First-principles data

- AsB2P in #156: HSE theoretical VBM–CBM gap 1.61 eV